| compound | space group | theory | V/N [Å³/atom] |
|---|---|---|---|
| ZnHfO3 | R3c | PBEsol+U | 11.0 |